PET-OMat-S (machine-learned potential) run on HfZr3NbN5 in #160, neutral boron interstitial, 30-atom cell, from the pure elements finished: formation enthalpy = 3.8 eV
r2SCAN+SOC run on Sr5Ga2Al3Sn in #187 finished: average DOS within approximately ±0.4 eV of the Fermi level = 0.329 states/eV per atom
HSE12s run on Sr2Pt4AlGe3 in #115 finished: average DOS within approximately ±0.4 eV of the Fermi level = 0.442 states/eV per atom
optB86b-vdW run on MgPd3P (010) surface in #11, 7.8 Å film finished: theoretical band gap E_g = 0.0 eV
HSE06 run on V6IrAu in #200 finished: average DOS within approximately ±0.4 eV of the Fermi level = 0.772 states/eV per atom, G_H = 114.7 GPa, VRH Young's modulus = 295.8 GPa, single-crystal elastic constant C11 = 455.4 GPa, single-crystal elastic constant C12 = 124.5 GPa, single-crystal elastic constant C44 = 89.36 GPa
HSE06 run on Ta2W3 in #69 finished: average DOS within approximately ±0.4 eV of the Fermi level = 0.500 states/eV per atom
r2SCAN run on La2Cu3AuAs4 in C222, Zn substituting for Cu (4-fold site), 1 in 9 finished: average DOS within approximately ±0.4 eV of the Fermi level = 0.239 states/eV per atom
r2SCAN run on Sc2PdZn5 in #11, neutral zinc-site vacancy (10-fold site), 32-atom cell finished: average DOS within approximately ±0.4 eV of the Fermi level = 0.491 states/eV per atom
r2SCAN run on CsRbCd2Sb2 in #164 finished: a-axis lattice constant = 4.861 Å, cell parameter along the c axis = 11.48 Å
PBEsol run on Mo2P (dimolybdenum phosphide) in #140 finished: average DOS within approximately ±0.4 eV of the Fermi level = 0.718 states/eV per atom
r2SCAN run on Ti6In2N (111) surface in #225, 9.5 Å film finished: mean nearest-neighbour (NN) spacing = 2.261 Å, film thickness t from the outermost nuclear positions = 7.901 Å, shortest interatomic distance = 2.039 Å
r2SCAN run on elpasolite Rb2NaNiF6 (110) surface, 5.9 Å film (remark: doubtful) finished: magnetic moment = 0.1 Bohr magnetons per atom
optPBE-vdW run on LaRhGe (001) surface in #12, 20.7 Å film finished: average DOS within approximately ±0.2 eV of the Fermi level = 0.528 states/eV per atom
HSE06 run on FeCo2Ni2 (110) surface in #107, 5.2 Å film finished: average DOS within approximately ±0.2 eV of the Fermi level = 0.188 states/eV per atom, near-E_F spin polarization = 10.95 %, largest on-site spin moment = 3.341 Bohr magnetons
LDA run on Ba2Ag2NiO2Se2 in #139, antimony-for-selenium substitution, 1 in 8 (remark: doubtful: it includes the strain energy of another functional's geometry) finished: ΔE_sub = 1.6 eV
PBEsol run on MgY5Sc4 in P4/mmm, (110) surface, 9.7 Å film finished: theoretical band gap E_g = 0.0 eV
HISS+SOC run on GaAl2P3 (110) surface in #36, 7.6 Å film (remark: doubtful: it includes the strain energy of another functional's geometry) finished: γ_surf = 0.9 J/m2
PBEsol run on Nb7Rh6 in #166 finished: lowest ω_opt(Γ) (< 0 if imaginary) = 66.26 1/cm
HSE06 run on LaCu2O4 in I41/a, neutral O vacancy, 28-atom cell finished: M_tot per cell = 6 Bohr magnetons, largest on-site spin moment = 0.697 Bohr magnetons
HISS+SOC run on RhTeBr in #12, 2D sheet, 2 layers finished: theoretical min. direct gap = 2.246 eV, hole effective mass (harmonic mean over directions) = 1.537 mₑ
PBEsol run on NbCuTe2 (010) surface in #11, 3.8 Å film finished: γ_surf = 0.7 J/m2
r2SCAN run on A15 triniobium germanide in #223 finished: average DOS within approximately ±0.4 eV of the Fermi level = 1.048 states/eV per atom
r2SCAN+SOC run on YCuAl2 in #12, tantalum-for-yttrium substitution (20-fold site), 1 in 9 finished: average DOS within approximately ±0.4 eV of the Fermi level = 0.465 states/eV per atom
HSE06 run on Y2InP (11-20) surface in #166, 3.9 Å film (remark: doubtful: it includes the strain energy of another functional's geometry) finished: γ_surf = 1.2 J/m2
r2SCAN run on Ir4Ni in I4/m finished: cell volume per atom = 14 Å^3/atom
HISS run on Y2Pt2In3 (001) surface in #12, 20.3 Å film (remark: doubtful: it includes the strain energy of another functional's geometry) finished: γ_surf = 1.2 J/m2
rMS-RPBEl run on Hf2S (dihafnium sulfide) in #194 finished: average DOS within approximately ±0.4 eV of the Fermi level = 0.446 states/eV per atom
PBEsol run on RuPdAs in #216 finished: average DOS within approximately ±0.4 eV of the Fermi level = 0.487 states/eV per atom
PBEsol run on YPt2GaGe (100) surface in #129, 4.1 Å film finished: workfunction = 3.8 eV
HSE06 run on 1T-ZrTe2 in P-3m1, Pt substituting for Zr, 1 in 9 (remark: doubtful: it includes the strain energy of another functional's geometry) finished: ΔE_sub = 2.7 eV
BLYP run on AgGa3As2Se2 in P-4m2, Al substituting for Ga (next to 2 As and 2 Se), 1 in 12 (remark: doubtful: it includes the strain energy of another functional's geometry) finished: ΔE_sub = -1.0 eV
LDA run on RhAsTe (001) surface in #198, 12.3 Å film finished: CBM depth below vacuum = 4.9 eV